DFT results

1. otherwise H-covered diamond(001)-2×1, reaction H(g) + CH3* → CH4(g) (abstraction by a radical) at a surface C atom, a neighbouring C bears H, 1.01 nm² cell: transition-state theory on r²SCAN+rVV10 (remark: this method missed its lab check on barriers) log₁₀ of the rate of crossing the barrier from the gas, per free site, in s⁻¹, at p = 1 Torr and T = 700 °C -0.4, log₁₀ of the rate of crossing the barrier from the gas, per free site, in s⁻¹, at p = 1 Torr and T = 900 °C 0.7, log₁₀ of the rate of crossing the barrier from the gas, per free site, in s⁻¹, at p = 1 Torr and T = 1100 °C 1.4
2. NiCp adsorbed on Al-terminated NiAl(100): r²SCAN+rVV10//rev-vdW-DF2 (remark: the same calculation in rev-vdW-DF2 missed its lab check) energy of formation from Ni(s), CH₄(g) and H₂(g) 4.10 eV